When rhombohedral InPaO3 [R3m] (treated as non-magnetic) is calculated with r²SCAN, the calculated density is 7.86 g/cm³ and the atomization energy per atom is 6.30 eV per atom.
When a (001)-oriented orthorhombic Ba2Sr2La12Ni16Sn29Sb3 surface [Cmm2] (slab: large) is calculated with learned potential, on a structure that it relaxed and DFT didn't, the MLIP adsorption energy of H (MLIP-relaxed structure, no DFT relaxation) is -0.94 eV, the adsorption energy of CO predicted by a machine-learned interatomic potential on its own optimized structure, with no DFT optimization is -2.03 eV and the MLIP adsorption energy of H relative to that of CO (MLIP-relaxed structure, no DFT relaxation) is 1.09 eV.